Computed values

LDA predicts that germanium carbide (space group P6̄m2) (remark: doubtful: it includes the strain energy of another functional's geometry) has a ΔE relative to R3m of 1173 meV atom⁻¹.

GFN1-xTB (tight binding) gives moissanite-6H (carborundum) (P63mc starting geometry (form 1)) a ΔE relative to R3m of -2.84 meV atom⁻¹.

r2SCAN+D3(BJ) gives GaSCl (space group P2₁/m) a ΔE relative to R3m of 27.73 meV atom⁻¹.

r2SCAN predicts that 1T-NbS2 (space group P-3m1) (remark: doubtful: it includes the strain energy of another functional's geometry) has a ΔE relative to R3m of 27.23 meV atom⁻¹.

r2SCAN+rVV10 gives boron monoselenide (space group Fmm2) a ΔE relative to R3m of 2.20 meV atom⁻¹.

optB88-vdW predicts that HgSbAs (space group C2/m) (remark: doubtful: it includes the strain energy of another functional's geometry) has a ΔE relative to R3m of -15.30 meV atom⁻¹.